Relaxed structures from a DFT study of Ca on Al's site in Al7BN8 (Cm)

They can include metastable forms and reference structures, such as a clean host or a free molecule. Learned potentials proposed many of the starting structures, and made any amorphous part.

A periodic cell (Al104B15CaN120, charge -1), relaxed in r2SCAN with forces of up to 0.13 eV/Å left:
240
Lattice="9.7746 -9.1373 5.2844 -9.7746 -9.1373 -5.2844 4.8652 -9.1373 -10.5552" pbc="T T T"
Al 0.051 -22.854 -13.136
Al 0.064 -19.797 -13.139
N -1.837 -19.703 -13.1
Al 0.065 -16.78 -13.069
Al -4.897 -16.728 -13.105
Al 0.056 -13.703 -13.136
N -1.775 -16.897 -12.744
N 0.814 -21.329 -12.285
N -4.241 -15.224 -12.265
N 0.817 -15.223 -12.275
N 0.669 -18.307 -12.247
B -2.416 -18.184 -12.164
Al -2.394 -15.224 -12.186
N 2.967 -21.31 -10.674
N 2.969 -15.229 -10.672
N -1.92 -12.181 -10.676
N 3.064 -24.316 -10.559
Al 4.864 -21.318 -10.552
N -1.925 -18.305 -10.578
Al -0.021 -12.185 -10.555
Al 0.11 -21.317 -10.534
Al -0.026 -18.282 -10.541
N 3.128 -18.271 -10.528
Al -4.904 -15.223 -10.547
N -1.766 -15.195 -10.461
Al 0.106 -15.224 -10.52
Al 4.864 -15.231 -10.55
N 3.128 -12.188 -10.534
N 5.137 -25.914 -9.623
Al 2.46 -22.858 -9.643
N 5.48 -22.816 -9.634
N 0.605 -19.777 -9.625
Al 2.483 -19.761 -9.643
N 5.482 -19.818 -9.631
N 0.6 -16.777 -9.63
Al 2.481 -16.784 -9.645
N -4.284 -16.719 -9.625
Al -2.399 -16.712 -9.61
N 5.485 -16.725 -9.631
N -4.289 -13.722 -9.628
Al -2.411 -13.714 -9.61
N 0.608 -13.675 -9.629
Al 2.487 -13.673 -9.642
N 5.483 -13.737 -9.632
N 0.598 -10.692 -9.633
Al 2.476 -10.701 -9.647
N 5.499 -10.632 -9.641
Al 4.946 -22.858 -7.857
Al 0.062 -19.812 -7.851
Al 4.946 -19.787 -7.854
Al 9.826 -19.813 -7.852
Al 4.95 -16.762 -7.852
Al 0.064 -16.737 -7.851
Al 9.825 -16.744 -7.854
Al -4.827 -13.69 -7.852
Al 0.065 -13.71 -7.852
Al 4.953 -13.687 -7.854
N -6.743 -10.838 -7.865
Al -4.828 -10.669 -7.861
Al 0.065 -10.647 -7.858
Al 4.975 -10.645 -7.856
N 3.026 -22.97 -7.806
N 7.913 -22.736 -7.8
N 7.909 -19.923 -7.793
N 3.029 -19.674 -7.799
N 3.031 -16.876 -7.803
N -1.853 -16.621 -7.773
N 7.91 -16.632 -7.797
N -1.852 -13.816 -7.777
N 7.909 -13.841 -7.795
N 3.036 -13.577 -7.8
N 3.041 -10.767 -7.806
N -1.844 -10.536 -7.803
N 2.975 -7.468 -7.743
N 0.652 -21.32 -6.99
Al 2.492 -21.329 -6.992
N 5.697 -21.321 -7.011
B 7.323 -21.321 -6.992
N 10.416 -21.324 -6.986
N 0.812 -18.274 -7.014
B 2.447 -18.275 -6.996
N 5.538 -18.276 -6.991
Al 7.381 -18.275 -6.97
N 10.57 -18.279 -7.02
N -4.07 -15.224 -7.01
B -2.436 -15.225 -6.981
N 0.654 -15.224 -6.993
Al 2.496 -15.228 -6.988
N 5.701 -15.227 -7.013
B 7.335 -15.227 -6.994
N 10.407 -15.232 -6.999
B -7.316 -12.205 -7.022
N -4.234 -12.178 -6.993
Al -2.393 -12.169 -6.973
N 0.822 -12.176 -7.017
B 2.455 -12.169 -7
N 5.539 -12.172 -6.996
Al 7.384 -12.176 -6.984
N -4.029 -9.137 -7.036
B -2.431 -9.134 -7.016
N 0.645 -9.141 -6.984
Al 2.482 -9.137 -6.966
N 5.703 -9.109 -6.989
N 2.974 -18.277 -5.411
N 12.701 -18.311 -5.427
N -1.909 -15.227 -5.391
N 7.872 -15.233 -5.397
N -6.792 -12.251 -5.419
N 2.977 -12.17 -5.419
N -6.521 -9.384 -5.413
N -1.917 -9.129 -5.389
N 2.97 -6.09 -5.386
N 3.129 -21.333 -5.272
Al 5.004 -21.318 -5.254
Al 0.124 -18.272 -5.254
Al 4.876 -18.273 -5.274
Al 14.591 -18.296 -5.287
Al -0.01 -15.225 -5.275
N 3.133 -15.228 -5.266
Al 5.012 -15.23 -5.255
Al 9.781 -15.238 -5.268
Al -4.895 -12.18 -5.276
N -1.742 -12.179 -5.256
Al 0.129 -12.176 -5.261
Al 4.879 -12.181 -5.281
Al -4.726 -9.184 -5.28
Al -0.02 -9.13 -5.272
Al 0.106 -6.093 -5.251
N 8.03 -18.273 -5.249
Al 9.918 -18.267 -5.246
N 8.009 -12.184 -5.249
N 3.13 -9.133 -5.245
Al 5.009 -9.133 -5.24
N 0.606 -19.824 -4.365
Al 2.487 -19.843 -4.392
N 5.496 -19.771 -4.358
Al 7.379 -19.759 -4.361
Al -2.389 -16.784 -4.357
N 5.506 -16.778 -4.364
Al 7.387 -16.782 -4.362
N 0.611 -16.723 -4.36
Al 2.497 -16.719 -4.365
N 10.424 -16.726 -4.352
Al 12.355 -16.715 -4.362
N -4.272 -13.682 -4.359
Al -2.392 -13.666 -4.368
N 0.61 -13.725 -4.367
Al 2.489 -13.724 -4.4
N 5.504 -13.679 -4.368
Al 7.384 -13.681 -4.366
Al -7.248 -10.689 -4.399
Al -2.37 -10.695 -4.355
N 0.611 -10.629 -4.356
Al 2.493 -10.623 -4.364
Al -2.44 -7.582 -4.361
N 0.608 -7.636 -4.354
Al 2.488 -7.643 -4.358
N 0.601 -4.545 -4.355
Al 2.485 -4.54 -4.369
N 10.36 -13.724 -4.345
N -4.225 -10.71 -4.346
N 5.479 -10.691 -4.344
Al 7.361 -10.716 -4.328
Ca -7.253 -7.659 -4.328
N -4.351 -7.589 -4.346
Al 0.09 -16.753 -2.571
Al 9.866 -16.761 -2.583
Al 4.958 -16.748 -2.582
N 3.041 -13.771 -2.595
Al 0.074 -13.685 -2.585
Al 4.957 -13.714 -2.592
Al 9.832 -13.691 -2.568
Al 0.083 -10.67 -2.575
Al 4.947 -10.65 -2.568
Al 0.061 -7.602 -2.58
Al 4.954 -7.622 -2.566
Al 0.069 -4.581 -2.576
N -1.839 -16.874 -2.519
N 7.946 -16.875 -2.523
N 3.055 -16.654 -2.547
N -1.843 -13.57 -2.531
N 7.921 -13.58 -2.514
N -1.824 -10.787 -2.515
N 7.917 -10.798 -2.493
N 3.032 -10.517 -2.519
N 3.037 -7.739 -2.514
N -1.858 -7.493 -2.524
N -1.844 -4.698 -2.519
N 3.032 -4.464 -2.53
N 0.668 -18.276 -1.717
Al 2.52 -18.322 -1.75
Al -2.395 -15.219 -1.722
N 0.817 -15.206 -1.733
N 5.562 -15.23 -1.738
Al 7.394 -15.234 -1.705
N 10.571 -15.219 -1.717
B 12.202 -15.246 -1.702
B 2.472 -15.119 -1.71
B -2.425 -12.186 -1.718
N 0.666 -12.179 -1.711
Al 2.507 -12.169 -1.708
N 5.702 -12.185 -1.729
B 7.336 -12.185 -1.707
Al -2.37 -9.15 -1.698
N 0.821 -9.131 -1.733
B 2.455 -9.13 -1.72
N 5.541 -9.138 -1.708
Al 7.382 -9.139 -1.689
B -2.433 -6.085 -1.709
N 0.655 -6.095 -1.712
Al 2.496 -6.097 -1.699
N 0.821 -3.052 -1.74
Al -2.38 -3.049 -1.704
N 3.039 -15.003 -0.284
N 7.864 -12.187 -0.111
N 2.982 -9.127 -0.116
Al 0.065 -15.208 0.013
Al 4.877 -15.196 -0.03
N 8.002 -15.237 0.036
Al 5.012 -12.179 0.029
Al 9.761 -12.185 0.008
N 3.14 -12.13 0.022
Al 0.134 -9.134 0.025
Al 4.882 -9.136 0.01
N 8.021 -9.137 0.034
N 3.139 -6.109 0.025
Al 5.015 -6.092 0.031
Al 0.143 -3.047 0.023
N 5.508 -13.724 0.929
Al 7.379 -13.738 0.922
Al 2.501 -13.636 0.883
Al 2.495 -10.671 0.919
N 5.505 -10.632 0.926
Al 7.384 -10.631 0.919
Al 2.498 -7.586 0.919
N 5.504 -7.64 0.925
Al 2.499 -4.622 0.914
Al 9.851 -10.65 2.702
N 7.931 -10.546 2.755
B 7.335 -9.151 3.571

A periodic cell (Al104B15CaN120, charge +1), relaxed in r2SCAN with forces of up to 0.19 eV/Å left:
240
Lattice="9.7746 -9.1373 5.2844 -9.7746 -9.1373 -5.2844 4.8652 -9.1373 -10.5552" pbc="T T T"
Ca -2.471 -17.251 -14.317
N -1.222 -15.635 -13.506
Al -4.936 -16.678 -13.117
Al 0.004 -13.739 -13.125
N -1.875 -19.643 -13.039
N 0.809 -21.289 -12.295
N 0.623 -18.18 -12.314
N -4.178 -15.213 -12.306
Al -2.354 -14.894 -12.26
N 0.998 -15.124 -12.206
B -2.573 -18.721 -12.012
N 2.97 -21.299 -10.688
N -1.928 -18.33 -10.699
N 3.136 -24.315 -10.577
Al 0.008 -18.254 -10.585
Al -4.873 -15.202 -10.574
N -1.726 -15.196 -10.566
N 3.045 -15.199 -10.634
Al -0.015 -12.152 -10.563
N -1.913 -12.108 -10.624
Al 0.126 -21.314 -10.537
N 3.128 -18.256 -10.546
Al 0.165 -15.193 -10.531
N 3.144 -12.163 -10.539
Al 2.489 -22.86 -9.659
N 0.6 -19.75 -9.659
Al 2.488 -19.745 -9.66
N 0.605 -16.764 -9.653
Al 2.503 -16.762 -9.657
N -4.262 -16.712 -9.664
Al -2.393 -16.686 -9.679
N -4.256 -13.711 -9.659
Al 2.471 -10.681 -9.667
N 5.534 -10.625 -9.66
N 5.184 -25.938 -9.609
N 5.5 -22.806 -9.646
N 5.496 -19.811 -9.64
N 5.513 -16.726 -9.636
Al -2.374 -13.688 -9.64
N 5.519 -13.715 -9.634
N 0.623 -13.648 -9.628
Al 2.507 -13.646 -9.644
N 0.607 -10.663 -9.637
Al 4.948 -22.808 -7.865
Al 0.084 -19.797 -7.868
Al 9.831 -19.802 -7.855
Al 4.943 -19.738 -7.861
Al 0.074 -16.729 -7.873
Al 4.956 -16.741 -7.866
Al 9.845 -16.726 -7.862
Al -4.798 -13.68 -7.878
Al 0.078 -13.697 -7.862
Al 4.963 -13.687 -7.865
N -6.731 -10.787 -7.854
Al -4.818 -10.652 -7.864
Al 4.943 -10.693 -7.903
Al 0.073 -10.632 -7.867
N 3.045 -22.951 -7.815
N 7.913 -19.803 -7.797
N 3.024 -19.641 -7.819
N 3.038 -16.86 -7.818
N -1.841 -16.626 -7.84
N 7.924 -16.581 -7.793
N -1.838 -13.817 -7.804
N 7.942 -13.822 -7.817
N 3.047 -13.55 -7.801
N 3.049 -10.757 -7.822
N -1.834 -10.507 -7.798
N 2.983 -7.461 -7.753
N 7.865 -22.384 -7.694
N 0.668 -21.307 -7.01
Al 2.51 -21.304 -6.999
N 10.418 -21.318 -6.992
N 5.661 -21.249 -7.006
B 7.329 -21.171 -6.984
N 0.821 -18.259 -7.033
B 2.455 -18.27 -7.027
N 10.582 -18.263 -7.024
N 5.539 -18.235 -6.987
Al 7.381 -18.208 -6.965
N -4.051 -15.218 -7.038
B -2.427 -15.206 -7.015
N 0.664 -15.216 -7.011
Al 2.503 -15.214 -7.015
N 5.711 -15.211 -7.017
B 7.352 -15.237 -7.006
N 10.425 -15.21 -6.999
B -7.296 -12.196 -7.048
N -4.213 -12.168 -7.013
Al -2.375 -12.158 -6.994
N 0.836 -12.165 -7.021
B 2.458 -12.175 -7.014
N 5.553 -12.171 -6.997
Al 7.388 -12.246 -6.972
N 5.762 -9.167 -7
N -4.028 -9.126 -7.044
B -2.402 -9.133 -7.017
N 0.661 -9.126 -7.003
Al 2.484 -9.133 -6.982
N 2.988 -18.274 -5.426
N 12.71 -18.293 -5.441
N -1.898 -15.225 -5.425
N 7.873 -15.216 -5.398
N -6.747 -12.263 -5.439
N 2.997 -12.162 -5.414
N -6.503 -9.324 -5.376
N -1.849 -9.16 -5.419
N 3.003 -6.081 -5.405
N 3.141 -21.31 -5.275
Al 5.016 -21.282 -5.255
Al 0.124 -18.272 -5.278
Al 4.889 -18.255 -5.273
Al 9.911 -18.247 -5.255
Al -0.006 -15.222 -5.299
N 3.14 -15.219 -5.288
Al 5.02 -15.219 -5.263
Al 9.782 -15.223 -5.276
Al -4.854 -12.188 -5.293
N -1.733 -12.179 -5.27
Al 0.135 -12.167 -5.27
Al 4.89 -12.179 -5.275
Al -4.684 -9.157 -5.284
Al 0.028 -9.14 -5.286
N 3.142 -9.136 -5.261
Al 0.158 -6.073 -5.261
N 8.028 -18.233 -5.241
N 8.016 -12.188 -5.25
Al 4.997 -9.131 -5.222
Al 2.49 -16.733 -4.454
Al -7.234 -10.74 -4.495
N 0.618 -19.81 -4.377
Al 2.498 -19.827 -4.39
N 5.5 -19.741 -4.351
Al -2.388 -16.777 -4.383
N 0.618 -16.72 -4.382
N 10.431 -16.706 -4.358
Al 12.343 -16.7 -4.387
N -4.25 -13.684 -4.373
Al -2.378 -13.669 -4.389
N 0.62 -13.722 -4.375
Al 2.492 -13.714 -4.444
Al 7.386 -13.685 -4.353
N 10.38 -13.717 -4.352
Al -2.358 -10.69 -4.37
N 5.51 -10.682 -4.352
N 0.632 -10.634 -4.354
Al 2.505 -10.625 -4.36
N -4.091 -7.645 -4.41
Al -2.258 -7.602 -4.397
N 0.635 -7.633 -4.367
Al 2.511 -7.633 -4.372
N 0.643 -4.527 -4.367
Al 2.517 -4.523 -4.385
Al 7.381 -19.716 -4.343
N 5.496 -16.75 -4.342
Al 7.385 -16.757 -4.35
N 5.497 -13.676 -4.345
N -4.235 -10.705 -4.348
Al 7.383 -10.743 -4.299
Al 0.054 -16.786 -2.61
Al 4.976 -16.721 -2.559
Al 9.867 -16.742 -2.586
N 3.015 -16.573 -2.575
N 3.013 -13.889 -2.564
Al -4.781 -13.699 -2.597
Al 0.056 -13.664 -2.602
Al 4.97 -13.733 -2.562
Al 9.845 -13.685 -2.573
Al 0.089 -10.659 -2.577
Al 4.965 -10.657 -2.564
Al -4.765 -10.607 -2.586
Al 0.111 -7.597 -2.578
Al 4.978 -7.619 -2.587
Al -4.487 -7.419 -2.643
Al 0.131 -4.569 -2.583
N -1.838 -16.85 -2.547
N 7.941 -16.846 -2.513
N -1.84 -13.56 -2.544
N 7.917 -13.581 -2.508
N -1.834 -10.77 -2.518
N 7.942 -10.785 -2.505
N 3.056 -10.567 -2.525
N 3.066 -7.745 -2.537
N -1.789 -7.492 -2.526
N -1.757 -4.662 -2.494
N 3.062 -4.442 -2.546
B 2.34 -15.24 -2.213
N 0.88 -15.23 -1.796
N 0.669 -18.268 -1.73
Al 2.509 -18.28 -1.708
Al -2.378 -15.209 -1.727
Al 7.376 -15.223 -1.667
N 10.602 -15.207 -1.73
B 12.209 -15.226 -1.711
B -2.416 -12.156 -1.72
N 0.665 -12.182 -1.719
Al 2.497 -12.199 -1.692
N 5.703 -12.193 -1.726
B 7.354 -12.203 -1.691
Al -2.361 -9.111 -1.718
N 0.853 -9.135 -1.739
B 2.472 -9.133 -1.709
N 5.559 -9.134 -1.729
Al 7.398 -9.128 -1.711
N 0.703 -6.086 -1.718
Al 2.537 -6.093 -1.718
B -2.335 -5.986 -1.651
Al -2.382 -3.036 -1.711
N 0.861 -3.035 -1.748
N 5.503 -15.221 -1.638
N 7.89 -12.179 -0.127
N 3.003 -9.139 -0.14
Al 0.162 -15.236 0.026
N 8.07 -15.204 0.031
Al 0.005 -12.171 0
N 3.154 -12.204 0.023
Al 5.044 -12.2 0.05
Al 9.786 -12.173 -0.008
Al 0.147 -9.127 0.014
Al 4.902 -9.137 -0.007
N 8.027 -9.129 0.013
Al 0.057 -6.083 0.005
N 3.164 -6.112 0.008
Al 5.037 -6.091 0.01
Al 0.15 -3.048 0
Al 4.96 -15.245 0.152
N 3.234 -15.265 0.86
Al 2.518 -10.674 0.91
N 5.508 -10.629 0.916
Al 7.389 -10.625 0.906
Al 2.524 -7.589 0.908
N 5.509 -7.637 0.912
Al 2.53 -4.63 0.897
N 5.59 -13.698 0.973
Al 7.44 -13.724 0.953
Al 2.5 -13.578 1.077
Al 9.86 -10.649 2.687
N 7.939 -10.531 2.746
B 7.33 -9.155 3.563
Al 9.727 -9.148 5.249

A periodic cell (Al104B15CaN120, charge +3), relaxed in r2SCAN with forces of up to 0.18 eV/Å left:
240
Lattice="9.7746 -9.1373 5.2844 -9.7746 -9.1373 -5.2844 4.8652 -9.1373 -10.5552" pbc="T T T"
N -1.383 -15.833 -13.585
Al -4.807 -16.747 -13.157
Al 0.055 -22.85 -13.15
Al 0.07 -19.783 -13.134
Al 0.107 -13.598 -13.068
N -1.887 -19.678 -13.032
N 0.804 -21.312 -12.29
N 0.621 -18.237 -12.294
N -4.201 -15.23 -12.295
N 0.864 -15.156 -12.273
Al -2.409 -14.943 -12.205
B -2.586 -18.714 -12.061
N 2.969 -21.319 -10.676
N -1.943 -18.337 -10.715
N 2.978 -15.223 -10.676
N 3.048 -24.321 -10.561
Al 4.865 -21.311 -10.551
Al -0.018 -18.28 -10.573
Al -4.901 -15.231 -10.563
N -1.913 -12.129 -10.614
Al 4.822 -9.158 -10.556
Al 4.858 -24.313 -10.512
Al 0.099 -21.322 -10.54
N 3.12 -18.28 -10.538
N -1.748 -15.231 -10.548
Al 0.133 -15.217 -10.529
N 3.145 -12.172 -10.524
Al -0.013 -12.146 -10.529
N 5.281 -25.889 -9.665
N 0.59 -19.769 -9.654
N 0.589 -16.783 -9.66
Al 2.482 -16.787 -9.658
N -4.287 -16.733 -9.653
Al -2.419 -16.722 -9.667
N -4.271 -13.735 -9.651
Al 2.49 -13.659 -9.651
Al 2.472 -10.689 -9.652
Al 2.432 -22.851 -9.644
N 5.536 -22.833 -9.63
Al 2.475 -19.765 -9.649
N 5.502 -19.83 -9.633
N 5.486 -16.734 -9.639
Al -2.389 -13.715 -9.617
N 0.605 -13.667 -9.642
N 5.49 -13.738 -9.637
N 0.606 -10.661 -9.624
N 5.496 -10.632 -9.642
Al 0.068 -19.812 -7.868
Al 4.946 -19.769 -7.852
Al 4.944 -16.762 -7.864
Al 0.058 -16.746 -7.875
Al 9.821 -16.727 -7.86
Al -4.812 -13.7 -7.867
Al 0.071 -13.716 -7.863
Al 4.944 -13.707 -7.866
N -6.705 -10.874 -7.899
Al -4.791 -10.69 -7.877
Al 4.924 -10.712 -7.886
Al 0.069 -10.64 -7.857
N 3.03 -22.971 -7.819
Al 4.919 -22.839 -7.84
N 7.923 -19.843 -7.786
Al 9.84 -19.763 -7.84
N 3.026 -19.67 -7.815
N 3.025 -16.884 -7.822
N -1.856 -16.641 -7.831
N 7.907 -16.603 -7.801
N -1.846 -13.836 -7.797
N 7.917 -13.844 -7.812
N 3.029 -13.577 -7.81
N 3.03 -10.781 -7.81
N -1.845 -10.523 -7.793
N 3.044 -7.487 -7.769
N 7.942 -22.456 -7.629
N 0.654 -21.321 -7.006
Al 2.493 -21.325 -7.001
N 5.69 -21.293 -7.005
N 0.815 -18.277 -7.033
B 2.445 -18.284 -7.032
N 5.535 -18.259 -6.991
Al 7.375 -18.228 -6.968
N 10.588 -18.244 -7.012
N -4.065 -15.235 -7.028
B -2.441 -15.229 -7.01
N 0.652 -15.236 -7.011
Al 2.49 -15.234 -7.023
N 5.698 -15.231 -7.022
B 7.332 -15.24 -7.008
N 10.401 -15.219 -6.998
Al 7.366 -12.26 -6.974
B -7.306 -12.234 -7.018
N -4.223 -12.191 -6.998
Al -2.384 -12.181 -6.984
N 0.821 -12.181 -7.024
B 2.445 -12.178 -7.022
N 5.534 -12.196 -6.996
B -2.407 -9.154 -7.015
N 5.738 -9.196 -6.993
N -4.042 -9.144 -7.044
N 0.664 -9.133 -7.002
Al 2.494 -9.139 -6.981
B 7.354 -21.205 -6.923
N 10.458 -21.244 -6.946
N 2.984 -18.294 -5.426
N 12.72 -18.285 -5.418
N -1.911 -15.235 -5.415
N 7.855 -15.229 -5.399
N -6.794 -12.207 -5.41
N 2.985 -12.171 -5.424
N -6.518 -9.284 -5.405
N -1.855 -9.181 -5.421
N 2.977 -6.101 -5.402
N 3.136 -21.345 -5.284
Al 5.012 -21.312 -5.252
Al 0.118 -18.283 -5.281
Al 4.885 -18.273 -5.278
Al -0.021 -15.235 -5.303
N 3.132 -15.235 -5.293
Al 5.013 -15.232 -5.272
Al 9.76 -15.232 -5.276
Al -4.896 -12.189 -5.285
N -1.745 -12.195 -5.262
Al 0.12 -12.181 -5.273
Al 4.878 -12.191 -5.279
N 7.996 -12.197 -5.253
Al -4.69 -9.186 -5.284
Al 0.027 -9.163 -5.289
Al 0.142 -6.089 -5.265
N 8.021 -18.251 -5.246
Al 9.903 -18.253 -5.248
N 3.121 -9.147 -5.248
Al 4.978 -9.148 -5.225
Al 2.483 -16.748 -4.473
Al 2.479 -13.717 -4.485
Al 2.495 -19.859 -4.423
N 0.617 -19.819 -4.37
N 5.501 -19.762 -4.363
Al -2.4 -16.781 -4.38
Al 7.38 -16.772 -4.362
N 0.615 -16.733 -4.378
Al 12.297 -16.718 -4.356
N -4.275 -13.685 -4.369
Al -2.404 -13.68 -4.389
N 0.611 -13.738 -4.376
N 5.487 -13.692 -4.351
Al 7.376 -13.693 -4.362
Al -2.373 -10.711 -4.366
N 0.621 -10.653 -4.351
Al -7.268 -10.61 -4.402
Al 2.494 -10.641 -4.361
N -4.073 -7.68 -4.399
Al 2.482 -7.652 -4.364
Al -2.227 -7.637 -4.389
N 0.59 -7.645 -4.356
N 0.609 -4.542 -4.361
Al 2.496 -4.544 -4.374
Al 7.38 -19.727 -4.339
N 5.487 -16.767 -4.347
N 10.403 -16.713 -4.35
N 10.344 -13.722 -4.349
N -4.253 -10.714 -4.34
N 5.489 -10.698 -4.347
Al 7.362 -10.748 -4.311
Al 0.051 -16.807 -2.616
Al 9.853 -16.761 -2.582
Al 4.987 -16.744 -2.573
N 3.008 -16.571 -2.561
N 3.008 -13.88 -2.589
Al 0.036 -13.659 -2.615
Al 4.97 -13.728 -2.581
Al 9.833 -13.698 -2.57
Al 0.08 -10.671 -2.577
Al 4.95 -10.657 -2.567
Al -4.509 -7.551 -2.646
Al 0.095 -7.609 -2.563
Al 4.958 -7.631 -2.578
Al 0.113 -4.579 -2.571
N -1.835 -16.861 -2.532
N 7.927 -16.865 -2.516
N -1.852 -13.577 -2.538
N 7.906 -13.586 -2.51
N -1.839 -10.786 -2.517
N 7.922 -10.802 -2.503
N 3.04 -10.571 -2.515
N 3.04 -7.761 -2.527
N -1.831 -7.482 -2.504
N -1.794 -4.671 -2.494
N 3.042 -4.469 -2.528
B 2.326 -15.195 -2.314
Al 2.531 -18.471 -1.794
N 0.884 -15.232 -1.782
N 0.704 -18.272 -1.709
B 12.222 -15.254 -1.709
Al -2.414 -15.22 -1.735
N 5.506 -15.227 -1.656
Al 7.399 -15.232 -1.704
N 10.593 -15.229 -1.732
B -2.431 -12.177 -1.721
N 0.657 -12.198 -1.712
Al 2.485 -12.196 -1.693
N 5.692 -12.2 -1.727
B 7.343 -12.194 -1.709
Al -2.367 -9.147 -1.702
N 0.831 -9.148 -1.733
B 2.458 -9.139 -1.714
N 5.544 -9.145 -1.718
Al 7.383 -9.139 -1.706
B -2.363 -6.051 -1.696
N 0.675 -6.098 -1.712
Al 2.513 -6.112 -1.704
Al -2.346 -3.012 -1.689
N 0.845 -3.045 -1.743
Ca 2.367 -16.469 -0.108
N 7.878 -12.172 -0.12
N 2.991 -9.138 -0.131
N 8.02 -15.213 0.028
N 3.16 -12.211 0.032
Al 5.049 -12.165 0.034
Al 9.782 -12.178 -0.005
Al 0.135 -9.142 0.022
Al 4.89 -9.129 -0.001
N 8.022 -9.132 0.017
Al 0.015 -6.096 0.003
N 3.144 -6.104 0.017
Al 5.017 -6.094 0.017
Al 0.155 -3.053 0.017
Al 5.256 -15.238 0.141
Al 2.519 -10.652 0.918
N 5.505 -10.622 0.931
Al 7.388 -10.614 0.917
Al 2.5 -7.582 0.911
N 5.5 -7.638 0.92
Al 2.505 -4.614 0.901
N 5.594 -13.659 0.994
Al 7.489 -13.701 0.957
N 3.551 -15.135 1.167
Al 2.495 -13.459 1.176
Al 9.857 -10.658 2.693
N 7.95 -10.517 2.754
B 7.337 -9.132 3.57
